First-principles data

| Formula | Symmetry | Case | Method | Remark | Result |
|---|---|---|---|---|---|
| intermetallic La3FeBi | R3m | (0001)-plane biaxial strain: +2% | DFT-r2SCAN | - | minimum optical phonon frequency ω_min at the Γ point (imaginary modes negative) -78.01 1/cm |
| LuCuOTe | P4/nmm | - | r2SCAN+D3(BJ)-ATM | doubtful | direction-averaged hole mass mh (harmonic mean) 0.457 m0 |
| ReMoS3Te | P3m1 | at 6 GPa | HSE06+D3(BJ) | - | DOS within ~0.2 eV of EF 0.259 states/eV per atom |
| ordered Sc0.5In0.5N | R3m | - | DFT-r2SCAN | - | ΔHf -0.99 eV/atom |